Compound	Symmetry	System	Functional	Result
Ir	Fm-3m	H adatom on the (111) surface, H in a mid-terrace fcc site on unreconstructed vicinal (332), coordinated to 3 terrace Ir, close-packed B-type steps (triangular microfacet), terrace width 12.5 Å, one H per 8.1 Å of step	PBEsol	height above the unrelaxed terrace 0.98 Å; shortest H-Ir distance 1.90 Å
Cu	Fm-3m	Pt impurity on the (100) surface, unreconstructed vicinal (9 -1 1) surface, steps along [011], terrace width 11.4 Å, one Pt per 7.6 Å of step length, Pt substituting for a surface-layer Cu atom in the middle of the terrace	PBEsol	height above the unrelaxed terrace 0.04 Å; shortest Pt-Cu distance 2.55 Å